Calculated properties

Compound & Symmetry & Case & Functional & Minimum Na–Na separation [Å] \\
\hline
Na$_2$Pb$_{25}$Se$_{27}$ & R3m & far pair & DFT-r2SCAN & 7.520 \\
NaAl$_{11}$N$_{12}$ & P1 & close pair & DFT-r2SCAN & 3.082 \\